galena (PbS); HISS; theoretical VBM–CBM gap 1.2 eV; vs experiment: band gap = 0.4 eV (bulk)